Within r2SCAN, the P_Ni substitutional defect at the NiAl(110)/Ru(0001) coincidence-lattice interface (0.93 nm² of interface per solute atom, supercell with 8:15 surface cells, rotation angle 30°, in-plane strains in Ru of -0.2% and -2.2%) (remark: not checked against measurements; an idealized interface, with no sites tried inside the Ru; the conductor would break within itself first) is found to have a free-surface segregation energy from a substitutional site in bulk NiAl (negative if bound) (solute on the Ru fracture surface) of -3.22 eV.
Si substituting for Ni at the coincidence interface of NiAl(110) with bcc Ta(110) (0.70 nm² of interface per solute atom, supercell with 2:3 surface cells, rotation angle 0°, in-plane strains in Ta of 0.1% and 0.1%) was studied in r2SCAN (remark: not checked against measurements; an idealized interface, with no sites tried inside the Ta; a lower, rearranged form isn't counted; the conductor would break within itself first), where its ΔEFS of a substitutional solute, bulk NiAl site to NiAl fracture surface (negative if bound) equals -1.37 eV.
P on the Al site at the coincidence interface between NiAl(110) and Si-terminated 3C-SiC(111) (1 solute per 1.16 nm², 10:14 surface unit cell match, twist angle 10.9°, SiC strain 1.4% and -0.6%) was studied in r2SCAN (remark: not checked against measurements; an idealized interface, with no sites tried inside the SiC; includes a transfer of charge that parted faces wouldn't have), where its energy of segregation to the SiC free surface created by fracture, from a substitutional site in bulk NiAl (negative if exothermic) equals -0.63 eV.
Within r2SCAN, Cl substituting for Al at the coincidence interface of NiAl(110) with Ta-terminated WC-type TaN(0001) (one solute atom per 1.51 nm², matched at 13:20 surface cells, rotated by 16.1°, TaN strained by 1.5% and -0.6%) (remark: not checked against measurements; an idealized interface, with no sites tried inside the TaN; the host has moments that may be an artifact; the conductor would break within itself first) is found to have an energy of segregation to the TaN free surface created by fracture, from a substitutional site in bulk NiAl (negative if exothermic) of -5.46 eV.
Within r2SCAN, substitutional Ti on Ni sites at the NiAl(110)/O-terminated α-quartz SiO2(0001) coincidence interface (1 solute per 1.74 nm², 15:8 surface unit cell match, twist angle 30°, SiO2 strain 2.9% and 0.8%) (remark: not checked against measurements; an idealized interface, with no sites tried inside the SiO2; the partner has distorted; the conductor would break within itself first; the fracture surfaces are metastable; the bare oxygen-rich face may have a lower form) is found to have a ΔEFS of a substitutional solute, bulk NiAl site to NiAl fracture surface (negative if bound) of -2.86 eV.
Within r2SCAN, Cl substituting for Ni at the metastable form of the coincidence interface of NiAl(110) with N-terminated wurtzite AlN(000-1) (one solute atom per 0.93 nm², matched at 8:11 surface cells, rotated by 12.4°, AlN strained by 3.7% and -2.7%) (remark: not checked against measurements; an idealized interface, with no sites tried inside the AlN; the clean interface may be only metastable; the conductor would break within itself first; the fracture surfaces are metastable) is found to have a ΔEFS of a substitutional solute, bulk NiAl site to NiAl fracture surface (negative if bound) of -6.50 eV.